First-principles data

Formula; Space group; System; Functional; Remark; Result
YLa₂C₃O₉F₃; No. 38; -; HSE06; -; theoretical band gap 6.59 eV
ordered Zn₀.₂Cd₀.₈S₀.₄Se₀.₆; No. 160; -; PET-OMAD-S (machine-learned potential); without LO-TO splitting; highest zone-center phonon 292 cm-1
Cu₄AgRh; No. 216; -; MS-B86bl; -; density of states within about 0.2 eV of the Fermi level 0.435 states/eV per atom
AlAg₂BS₄; No. 82; -0.75% (001) biaxial strain; r2SCAN; -; theoretical band gap 2.58 eV
LaNiGa; C2/m; -; PBEsol; -; "density of states within about 0.2 eV of the Fermi level 0.641 states/eV per atom; shear modulus (Hill average) 19.03 GPa; Young's modulus (Hill average) 52.73 GPa; Drude plasma energy (mean over directions) 4.014 eV; resistivity times mean free path, ρλ (mean over directions) 14.98 10⁻¹⁶ Ω m²; Poisson's ratio (Hill average) 0.385"
Y₆SbAs₃Se₂; No. 5; -; PBEsol; -; lowest optical phonon at the zone centre (negative if imaginary) 85.72 cm⁻¹
InPd₃Pt₄; No. 139; -; SevenNet-0 (machine-learned potential); -; volume 16.1 Å³/atom
HgCd2SSe2; P3m1; -; r2SCAN; -; formation energy -0.60 eV/atom
ordered In₀.₆Ga₀.₄P₀.₄As₀.₆; No. 5; -; r2SCAN; -; hole mass (harmonic mean over directions) 0.124 m_e
ordered Sc₃Au₂Al₀.₅In₀.₅; No. 139; -; HSE06; -; formation energy -0.74 eV/atom
CoRh₂Mo₃; No. 187; -; HSE06; -; "density of states within about 0.2 eV of the Fermi level 0.747 states/eV per atom; spin polarisation near the Fermi level -4.81 %; largest spin moment on one atom 2.131 μB"
ordered Mg₀.₅Zn₀.₅SnSe₁.₅Te₀.₅; No. 8; -; HSE12s; -; theoretical band gap 1.28 eV